rMS-RPBEl run on InCuPd2 in P4/mmm finished: volume = 15.2 Å³/atom
DFT (r2SCAN) run on RuMo2Nb3 in Cmmm finished: volume = 16.4 Å³/atom
DFT-PBEsol run on SnAuScS4 in Imma finished: volume = 21.4 Å³/atom
hybrid DFT (HSE06) run on CdH12TeO9 in R3, at 3 GPa finished: volume = 9.0 Å³/atom
DFT-PBEsol run on Sr2LaWO6 in C2/m finished: volume = 14.8 Å³/atom
PET-OMat-S+D3(BJ) (machine-learned potential) run on ordered MgSb0.5P1.5 in Cmc21 finished: volume = 24.5 Å³/atom
HSE06+D3 run on HfSn4Se10 in P-3m1 finished: volume = 26.4 Å³/atom
PET-OMat-S (machine-learned potential) run on AuCoY2O6 in R-3 finished: volume = 12.2 Å³/atom